First-principles data

With TASK on r²SCAN geometries, we obtain for ZnO (P63mc) with Y on 6.25% of the Zn sites (2.6×10²¹ cm⁻³) (periodic array of neutral dopants, at the undoped r2SCAN lattice, no spin-orbit coupling) (remark: not checked against measurements) a VBM shift upon doping, with host-core alignment of 0.017 eV, a spectral weight PKm(k) of the valence band edge state of 76 %, an Y character of the VBM of 0.1 %, a CBM shift upon doping, with host-core alignment of -0.067 eV, a remaining spectral weight at the bottom of the conduction band of 92 % and an Y contribution to the conduction band minimum of 3.5 %.
With a mean-field microkinetic model on r²SCAN+rVV10//rev-vdW-DF2 (worse than guessing on published processes), we obtain for thermal ALD of Al₃Sc on Al/Sc-terminated Al₃Sc(111) using ScCl₃ and then AlH(CH₃)₂ (doses: 10 Pa for 2 s then 100 Pa for 10 s, with 5 s purges) (remark: this model missed its lab check; saturation is unsure, as dense layers rebuild the surface; no growth of Al3Sc, with solid Al4C3 favoured; that may be false, as this functional puts deposition too far uphill) a net growth per cycle (GPC) of Al at 100 °C of 0.00 atoms/nm² and a net growth per cycle (GPC) of Sc at 100 °C of 0.00 atoms/nm².